porous organosilicate glass (SiCOH) with a CH3:Si ratio of 2:3 (Si₂₇C₁₈O₄₅H₅₄ model), reaction Si-CH3 + CH3OH → Si-OCH3 + CH4 of one molecule with one Si-CH3 bond, attack at the Si of one SiO3C1 unit, 1.83 Å bond taken as typical, leaving C attached to 3 H and 1 Si at 110°, 110° and 112° to this bond by r2SCAN+rVV10 (remark: this method missed its lab check on reaction energies; the glass is a bond-switching model) → net reaction energy (zero at infinitely separated molecule and glass, byproduct evolved as free gas, exothermic negative) -1.22 eV
the reaction CH3C(CH2)OH* → CH3C(CH)OH* + H* on Al-terminated NiAl(100) by r2SCAN+rVV10//rev-vdW-DF2 (remark: not checked against measurements) → ΔE of reaction with adsorbates at infinite separation 0.46 eV
bare W(110), reaction Ta(NMe2)5 → Ta(NMe2)4* + NMe2* (dissociative adsorption), 1.13 nm² cell by rev-vdW-DF2//r2SCAN+rVV10 (remark: not checked against measurements; other bonds change too) → reaction energy relative to the separated reactants -2.99 eV
reaction Al(C2H5)2(acac)* → Al(C2H5)(acac)* + C2H5* on Al/Cu-terminated η2-CuAl(001) (axes b < c < a), acac: acetylacetonate by rev-vdW-DF2 (remark: this method puts whole depositions too far uphill) → ΔE of reaction with adsorbates at infinite separation -0.60 eV
reaction Ir(cod)(Cp)* → Ir(cod)* + (Cp)* on Ir(100), cod: 1,5-cyclooctadiene by r2SCAN+rVV10//rev-vdW-DF2 (remark: this method puts whole depositions too far uphill) → ΔE of reaction with adsorbates at infinite separation -4.20 eV
the reaction cyclo[C(CH2CH3)(SiI3)CHCHCHCH]* → (EtCp)* + SiI3* on Ni/Si-terminated NiSi(010) (axes b < a < c) by RPBE//rev-vdW-DF2 (remark: not checked against measurements; an adsorbate has partly split; may include a sideways shift of the top layer, which this method favours) → ΔE of reaction with adsorbates at infinite separation -0.92 eV
Si(100)-2×1 with the dangling bond of every dimer atom saturated by one H, etch step (*Si)2(*SiH)SiF + HF(g) + H2O(g) → (*Si)(*SiH)SiF2 + *SiH + H2O(g) (HF breaking the Si-Si back bond, with H2O as the proton's relay; doped with As; As in place of a subsurface Si, two bonds from the site), simulation cell of 1.18 nm² by rev-vdW-DF2//r2SCAN+rVV10 (remark: not checked against measurements; a state is metallic, and so sensitive to the k-mesh; for very heavy doping, and the dopant's effect is uncertain by about 0.1 eV) → reaction energy from separated reactants to separated products -0.63 eV, E(adsorbed products) − E(separated reactants) -1.01 eV, desorption energy of the gas-phase product 0.38 eV
(0001) surface of ruthenium carrying 1.0 I per nm² on the terrace, etch step *RuI + *I → RuI2(g) (the Ru is an adatom, and takes I from the terrace), surface area of 1.01 nm² per cell by rev-vdW-DF2//r2SCAN+rVV10 (remark: not checked against measurements; its electronic state is in doubt; the initial surface has a lower form) → reaction energy to the adsorbed products, before desorption 0.03 eV
Rh(CH₂CHCH₂)(CO)₂* → Rh(CO)₂* + CH₂CHCH₂* on Rh(100) by rev-vdW-DF2 (remark: this method puts whole depositions too far uphill) → ΔE of reaction with adsorbates at infinite separation -0.37 eV
reaction ZrCp2* + H* → Zr(Cp)* + CpH* on Al-terminated D023-ZrAl3(110) by RPBE//rev-vdW-DF2 (remark: this method puts whole depositions too far uphill) → ΔE of reaction with adsorbates at infinite separation -0.59 eV
clean Ge(001)-(2×1) apart from the reaction site, reaction H* + H* → H2(g) (recombinative desorption) at facing atoms of two dimer rows (Ge-H and Sn-H), A = 2.56 nm² per surface cell by RPBE//r2SCAN+rVV10 (remark: not checked against measurements) → net reaction energy to the desorbed, separated products -0.01 eV, reaction energy to the adsorbed products, before desorption 0.07 eV, E_des of the gaseous product -0.08 eV
β-Si₃N₄(0001) passivated by 6.0 NH₂ and 6.0 NH per nm², etch step (*N)2SiF2 + HF(g) + H2O(g) → (*N)SiF3 + *NH + H2O(g) (HF breaking the Si-N back bond, with H2O as the proton's relay; once the site has reacted with 1 HF; the site also has a dative bond to *NH2), surface area of 1.50 nm² per cell by rev-vdW-DF2//r2SCAN+rVV10 (remark: not checked against measurements) → reaction energy from the separated reactants to the separated products -0.49 eV, reaction energy to the adsorbed products, referenced to the separated reactants, excluding desorption -0.88 eV
PSG with a cation fraction P/(P + Si) of 1/9 (model Si₃₂P₄O₇₄), reaction P=O + HCl → P(Cl)-OH of one molecule with one P=O bond, lowest obtained in a survey of bonds of the same type by r2SCAN on r2SCAN+rVV10 geometries (remark: the same calculation in r2SCAN+rVV10 missed its lab check on reaction energies; the glass is a bond-switching model) → energy of the product minus that of the free molecule plus the empty glass 0.95 eV
reaction TaH3(cyclo[CCHCHCHCH])(Cp)* → TaH3(Cp)* + cyclo[CCHCHCHCH]* on N-terminated ε-TaN(10-11) by optB88-vdW//rev-vdW-DF2 (remark: this method puts whole depositions too far uphill; an adsorbate's ring lies on the surface, and has nearly left its metal) → ΔE of reaction with adsorbates at infinite separation -0.33 eV
CHOH(ads) → CH(ads) + OH(ads) on Ni₂Al₃(101̄1) with Al termination by rev-vdW-DF2 (remark: not checked against measurements) → ΔE of reaction with adsorbates at infinite separation -2.78 eV
GaAs (110) surface, otherwise clean, reaction Cl* + H* → HCl(g) (recombinative desorption) at two bonded surface atoms (Ga-Cl and As-H), A = 1.35 nm² per surface cell by ωB97M-V//r2SCAN+rVV10 (remark: not checked against measurements) → net reaction energy to the desorbed, separated products 1.32 eV, reaction energy to the adsorbed products, before desorption 0.98 eV, E_des of the gaseous product 0.35 eV
amorphous SiC:H dielectric whose H atomic fraction is 42% (represented by Si40C44H60), reaction Si-C + CH3OH → Si-OCH3 + H-C of one molecule with one Si-C bond, at one 1.89 Å bond picked for a low product, with the attacked Si bonded to 4 C, and the leaving C to 1 H and 3 Si at angles of 84°, 113° and 116° to the bond by r2SCAN+rVV10 (remark: this method missed its lab check on reaction energies; the glass is a bond-switching model) → energy of the product minus that of the free molecule plus the empty glass -1.73 eV
H loss from adsorbed AlH(CH₃)₂ to give Al(CH₃)₂* and H* on the Al/Rh termination of RhAl(110) after preadsorption of 7.9 CH₃/nm², in-plane cell area 1.01 nm² by rev-vdW-DF2 (remark: this method puts whole depositions too far uphill) → ΔE of reaction with adsorbates at infinite separation -0.32 eV
splitting of adsorbed cyclo[CH(SiI)CHCHCHCH] into adsorbed Cp and adsorbed SiI on the Si-terminated (110) facet of Mo₅Si₃ by rev-vdW-DF2 (remark: not checked against measurements; a bond is so stretched that an adsorbate may be little more than its pieces) → ΔE of reaction with adsorbates at infinite separation 0.41 eV
CHNH₂* fragmentation step giving NH₂* + CH* on a Ti₅Si₃(0001) slab with an Si/Ti mixed termination by r2SCAN+rVV10//rev-vdW-DF2 (remark: not checked against measurements; run without spin, with rev-vdW-DF2's change with spin added; the program warned about an electronic state) → ΔE of reaction with adsorbates at infinite separation -1.17 eV
amorphous SiO₂ (4.1 OH/nm²), etch step (*O)SiF3 + HF(g) + NH3(g) → *OH + NH3(g) + SiF4(g) (HF breaking the last Si-O back bond, with NH3 as the proton's relay; once the site has reacted with 1 HF), site with one Si atom initially bonded to three F (1.56, 1.57, 1.57 Å) and one O (1.59 Å), 1.45 nm² surface cell by rev-vdW-DF2//r2SCAN+rVV10 (remark: not checked against measurements; one patch of a glass that a learned potential made; one site of one small amorphous model; the product is barely a minimum; the surface is metastable, as it has a lower form) → reaction energy to the adsorbed products, referenced to the separated reactants, excluding desorption -1.05 eV
SiH₃Cl* → SiH₃* + Cl* on the Si-terminated tetragonal MoSi₂(112) surface with 2.4 (CH₃)₃CN/nm² preadsorbed, in-plane cell area 1.65 nm² by r2SCAN+rVV10//rev-vdW-DF2 (remark: not checked against measurements) → ΔE of reaction with adsorbates at infinite separation -0.98 eV
cleavage of SiHCl₃* into SiHCl₂* and Cl* on CoSi(100) with Co/Si termination and 1.9 preadsorbed EtCp per nm², in-plane cell area 1.56 nm² by optB88-vdW//rev-vdW-DF2 (remark: not checked against measurements; it may split as it lands) → ΔE of reaction with adsorbates at infinite separation -1.09 eV
hydroxylated bixbyite Y2O3(111), with 3.1 bridging OH per nm², etch step HCl(g) → Cl (on 1 Y) + H (on 1 O) (HCl splitting its H-Cl bond, starting over Y and O), surface area of 1.94 nm² per cell by r2SCAN+rVV10 (remark: not checked against measurements) → reaction energy from the separated reactants to the product -2.28 eV
the reaction Al(C2H5)2(hfac)* → Al(C2H5)2* + hfac* on Al/Cu-terminated θ-CuAl2(101), hfac: hexafluoroacetylacetonate by r2SCAN+rVV10//rev-vdW-DF2 (remark: this method puts whole depositions too far uphill; the surface itself rearranges) → ΔE of reaction with adsorbates at infinite separation 0.64 eV
cyclo[C(CHO)CHCHCHCH]_ad + O_ad → cyclo[C(CO)CHCHCHCH]_ad + OH_ad on the (111) surface of Pt by r2SCAN+rVV10//rev-vdW-DF2 (remark: not checked against measurements) → ΔE of reaction with adsorbates at infinite separation -0.33 eV
elementary step N₂H₄* + Br* → NH₂NH* + HBr* on β-Mo₂N(001) with mixed Mo/N termination by RPBE//rev-vdW-DF2 (remark: not checked against measurements) → ΔE of reaction with adsorbates at infinite separation 1.46 eV
amorphous SiOCN with 11% H (modelled as Si40O40N18C10H14), reaction Si-O + HCl → Si-Cl + H-O of one molecule with one Si-O bond, at one 1.66 Å bond picked as typical, with the attacked Si bonded to 2 O, 1 N and 1 C, and the leaving O to 2 Si at an angle of 120° to the bond by r2SCAN+rVV10 (remark: this method missed its lab check on reaction energies; the glass is a bond-switching model) → energy of the product minus that of the free molecule plus the empty glass 2.01 eV
ScF₃(100), fivefold site, ligand transfer F* + AlCl(CH3)2 → Cl* + AlF(CH3)2, which hands Cl to a top Sc atom (originally bonded to 5 F; already with 1 Cl in place of as many F), surface area of 1.62 nm² per cell by RPBE//r2SCAN+rVV10 (remark: not checked against measurements; other bonds change too) → ΔE_rxn from the most strongly bound state found to the separated products 1.52 eV
elementary step Al(CH₃CH(CH₂)CH₃)Cl* → CH₃CH(CH₂)CH₃* + AlCl* over RuAl(110) (Al/Ru-terminated) by r2SCAN+rVV10//rev-vdW-DF2 (remark: this method puts whole depositions too far uphill; the slab's lower magnetic state isn't used) → ΔE of reaction with adsorbates at infinite separation -0.29 eV
pristine bixbyite In₂O₃(111), etch step *InCl2 + HCl(g) → *InCl2-Cl + H (on 1 O) (HCl splitting its H-Cl bond; once the site has reacted with 2 HCl), simulation cell of 1.78 nm² by rev-vdW-DF2//r2SCAN+rVV10 (remark: not checked against measurements; other bonds change too; the product isn't quite the equation's; the reference surface relaxed to a lower form) → reaction energy from separated reactants to product -1.02 eV
amorphous Si₂N₂O surface with 1.7 NH₂/nm², 3.4 OH/nm² and 3.4 NH/nm², etch step (*NH)(*O)Si(OH)2 + H2O(g) + H2O(g) → (*NH)Si(OH)3 + *OH + H2O(g) (H2O breaking the Si-O back bond, with a second H2O as the proton's relay; once the site has reacted with 1 H2O), initial d(Si-O) = 1.62, 1.63, 1.66 Å and d(Si-N) = 1.71 Å at the reacting Si, 1.66 Å bond broken, cell area 1.18 nm² by HSE06-D3(BJ)//r2SCAN+rVV10 (remark: not checked against measurements; its edge-sharing tetrahedra may be unusually reactive; one patch of a glass that a learned potential made; one site of one small amorphous model; the surface is metastable, as it has a lower form) → reaction energy from separated reactants to separated products 0.40 eV, E(adsorbed products) − E(separated reactants) -0.19 eV